Calculated properties

crystal & space group & theory & result \\
\hline
C8H14CuO12 & No. 4 & r2SCAN+rVV10 & oxygen 2p occupation number per atom 4.7; normalized first moment of the occupied O 2p projected density of states about the VBM -4.10 eV \\
Ag2NiTi2S6 & No. 162 & r2SCAN meta-GGA & silver 4d occupation number per atom 9.8; normalized first moment of the occupied Ag 4d projected density of states about the VBM -3.53 eV; nickel 3d occupation number per atom 8.5; normalized first moment of the occupied Ni 3d projected density of states about the VBM -2.39 eV; titanium 3d occupation number per atom 2.6; normalized first moment of the occupied Ti 3d projected density of states about the VBM -3.23 eV \\
Cs3Rb2KF6 & No. 12 & r2SCAN meta-GGA & fluorine 2p occupation number per atom 5.8; normalized first moment of the occupied F 2p projected density of states about the VBM -0.39 eV \\
VFeNiGa & F-43m & r2SCAN meta-GGA & vanadium 3d occupation number per atom 3.9; V 3d-band center vs. E_F (occupied states) -2.31 eV; iron 3d occupation number per atom 6.9; Fe 3d-band center vs. E_F (occupied states) -2.29 eV; nickel 3d occupation number per atom 8.8; Ni 3d-band center vs. E_F (occupied states) -2.52 eV \\
C6H10Cl2CuN14 & No. 14 & r2SCAN+rVV10 & copper 3d occupation number per atom 9.3; normalized first moment of the occupied Cu 3d projected density of states about the VBM -2.42 eV; carbon 2p occupation number per atom 2.7; normalized first moment of the occupied C 2p projected density of states about the VBM -6.29 eV; nitrogen 2p occupation number per atom 2.9; normalized first moment of the occupied N 2p projected density of states about the VBM -5.30 eV \\
LaRhCu4 & No. 65 & r2SCAN meta-GGA & copper 3d occupation number per atom 9.7; Cu 3d-band center vs. E_F (occupied states) -3.17 eV \\
Ga2Al & No. 12 & r2SCAN meta-GGA & gallium 4s occupation number per atom 1.2; Ga 4s-band center vs. E_F (occupied states) -5.69 eV; gallium 4p occupation number per atom 1.9; Ga 4p-band center vs. E_F (occupied states) -4.22 eV; aluminum 3p occupation number per atom 1.9; Al 3p-band center vs. E_F (occupied states) -4.94 eV \\
Pd14GaSn & No. 123 & r2SCAN meta-GGA & palladium 4d occupation number per atom 9.3; Pd 4d-band center vs. E_F (occupied states) -2.56 eV; gallium 4s occupation number per atom 1.2; Ga 4s-band center vs. E_F (occupied states) -6.92 eV; gallium 4p occupation number per atom 2.0; Ga 4p-band center vs. E_F (occupied states) -3.88 eV \\
C7H8S & No. 14 & r2SCAN+rVV10 & carbon 2p occupation number per atom 3.1; hydrogen 1s occupation number per atom 0.7; normalized first moment of the occupied H 1s projected density of states about the VBM -5.69 eV; sulfur 3p occupation number per atom 4.3; normalized first moment of the occupied S 3p projected density of states about the VBM -2.37 eV \\
Y4PdZn3 & No. 123 & r2SCAN meta-GGA & yttrium 4d occupation number per atom 2.4; Y 4d-band center vs. E_F (occupied states) -1.86 eV; palladium 4d occupation number per atom 9.3; Pd 4d-band center vs. E_F (occupied states) -3.35 eV; zinc 3d occupation number per atom 9.9; Zn 3d-band center vs. E_F (occupied states) -7.22 eV \\
Sr2LaRuO6 & No. 12 & r2SCAN meta-GGA & oxygen 2p occupation number per atom 5.0; normalized first moment of the occupied O 2p projected density of states about the VBM -2.36 eV \\
LaScZn3 & No. 63 & r2SCAN meta-GGA & lanthanum 5d occupation number per atom 3.0; La 5d-band center vs. E_F (occupied states) -1.96 eV; lanthanum 4f occupation number per atom 0.2; La 4f-band center vs. E_F (occupied states) -1.22 eV; scandium 3d occupation number per atom 2.0; Sc 3d-band center vs. E_F (occupied states) -1.27 eV \\
Zr3RhPt2Al3 & No. 189 & r2SCAN meta-GGA & zirconium 4d occupation number per atom 2.9; Zr 4d-band center vs. E_F (occupied states) -2.63 eV; rhodium 4d occupation number per atom 8.4; Rh 4d-band center vs. E_F (occupied states) -3.06 eV; platinum 5d occupation number per atom 8.8; Pt 5d-band center vs. E_F (occupied states) -4.24 eV \\
Ni9Sn2Sb & P4/mmm & r2SCAN meta-GGA & nickel 3d occupation number per atom 8.9; Ni 3d-band center vs. E_F (occupied states) -1.95 eV; tin 5s occupation number per atom 1.5; Sn 5s-band center vs. E_F (occupied states) -8.72 eV; tin 5p occupation number per atom 2.9; Sn 5p-band center vs. E_F (occupied states) -4.70 eV \\
ZrPtIn & No. 190 & r2SCAN meta-GGA & indium 5p occupation number per atom 2.4; In 5p-band center vs. E_F (occupied states) -3.10 eV \\
HgBeTe2 & No. 8 & r2SCAN+rVV10 & mercury 5d occupation number per atom 10; normalized first moment of the occupied Hg 5d projected density of states about the VBM -7.22 eV; tellurium 5s occupation number per atom 1.7; normalized first moment of the occupied Te 5s projected density of states about the VBM -11.59 eV; tellurium 5p occupation number per atom 4.5; normalized first moment of the occupied Te 5p projected density of states about the VBM -2.88 eV \\
BaAl2Sn2 & P4/nmm & r2SCAN meta-GGA & tin 5p occupation number per atom 3.0; Sn 5p-band center vs. E_F (occupied states) -3.13 eV \\
Nb4PTe4 & No. 55 & r2SCAN+rVV10 & tellurium 5p occupation number per atom 4.2; Te 5p-band center vs. E_F (occupied states) -3.10 eV \\
Na3La2US6 & No. 12 & r2SCAN meta-GGA & lanthanum 5d occupation number per atom 1.7; lanthanum 4f occupation number per atom 0.2; normalized first moment of the occupied La 4f projected density of states about the VBM -2.98 eV; uranium 6d occupation number per atom 1.9; uranium 5f occupation number per atom 3.1; normalized first moment of the occupied U 5f projected density of states about the VBM -0.30 eV \\
NiB2O4 & I-42d & r2SCAN+U & nickel 3d occupation number per atom 8.2; normalized first moment of the occupied Ni 3d projected density of states about the VBM -3.36 eV; boron 2p occupation number per atom 1.1; normalized first moment of the occupied B 2p projected density of states about the VBM -6.15 eV; oxygen 2p occupation number per atom 5.0; normalized first moment of the occupied O 2p projected density of states about the VBM -3.90 eV \\
Th2N3H & No. 156 & r2SCAN meta-GGA & thorium 6d occupation number per atom 1.8; normalized first moment of the occupied Th 6d projected density of states about the VBM -2.90 eV; thorium 5f occupation number per atom 0.6; normalized first moment of the occupied Th 5f projected density of states about the VBM -1.62 eV; nitrogen 2p occupation number per atom 3.9; normalized first moment of the occupied N 2p projected density of states about the VBM -2.01 eV \\
La4RuSe3 & No. 13 & r2SCAN+rVV10 & lanthanum 5d occupation number per atom 2.0; La 5d-band center vs. E_F (occupied states) -2.87 eV; lanthanum 4f occupation number per atom 0.2; La 4f-band center vs. E_F (occupied states) -2.30 eV; ruthenium 4d occupation number per atom 7.4; Ru 4d-band center vs. E_F (occupied states) -2.05 eV \\
manganese aluminium boride (Mn2AlB2) & No. 127 & r2SCAN meta-GGA & manganese 3d occupation number per atom 6.0; Mn 3d-band center vs. E_F (occupied states) -2.31 eV; aluminum 3p occupation number per atom 2.0; Al 3p-band center vs. E_F (occupied states) -5.57 eV; boron 2p occupation number per atom 2.6; B 2p-band center vs. E_F (occupied states) -5.12 eV \\
Sr3CaNp2N6 & No. 12 & r2SCAN meta-GGA & neptunium 6d occupation number per atom 1.9; normalized first moment of the occupied Np 6d projected density of states about the VBM -2.96 eV; neptunium 5f occupation number per atom 3.8; normalized first moment of the occupied Np 5f projected density of states about the VBM -1.18 eV; nitrogen 2p occupation number per atom 4.2; normalized first moment of the occupied N 2p projected density of states about the VBM -2.33 eV \\